First-principles data

cubic ordered Si0.75Ge0.25 in Fm-3m, No. 225 / r2SCAN (remark: doubtful: the k-mesh, or the interpolation on it, may be too coarse) / density of states within about 0.2 eV of the Fermi energy: 0.434 states/eV per atom / average Fermi velocity: 15.28 10⁵ m/s
tetragonal Al2RuTi3 in P4/mmm, No. 123 / PBEsol / density of states within about 0.2 eV of the Fermi energy: 1.105 states/eV per atom / Hill shear modulus: 48.07 GPa / polycrystalline Young's modulus (Hill): 128.7 GPa / c11: 241.4 GPa / c12: 80.03 GPa / c13: 125.0 GPa
hexagonal Ni2Mo in P6/mmm, No. 191 / LAK / density of states within about 0.2 eV of the Fermi energy: 0.862 states/eV per atom / average Fermi velocity: 4.079 10⁵ m/s
BaSc2Ag3 in P4/mmm / r2SCAN / density of states within about 0.2 eV of the Fermi energy: 0.718 states/eV per atom / directionally averaged bare plasma frequency: 4.064 eV / bare in-plane plasma frequency ωp,ab: 4.563 eV / intraband plasma energy for polarisation parallel to the c axis: 2.811 eV / orientation-averaged ρλ product: 14.96 10⁻¹⁶ Ω m² / ab-plane ρ × λ: 12.25 10⁻¹⁶ Ω m²